Computed values

monoclinic Ni5Pt2Co2Mn3 (space group Pm, No. 6), gold on the platinum site (next to 4 Co, 4 Mn, 2 Ni and 2 Pt), 1 of 4 replaced
functional: r2SCAN
remark: doubtful: the cell isn't fully relaxed
substitution energy: 0.83 eV

tetragonal In4La5Sr (space group P4/mmm, No. 123), gallium on the indium site (site 2 of 2), 1 of 16 replaced
functional: r2SCAN
substitution energy: 0.11 eV